- RhPt2Sn in P4/mmm: MACE-MPA-0 (machine-learned potential) heat of formation -0.38 eV per atom
- Gd3MgO in Pm-3m, cubic: MACE-MPA-0 (machine-learned potential) (remark: not the ground state) K_0 70 GPa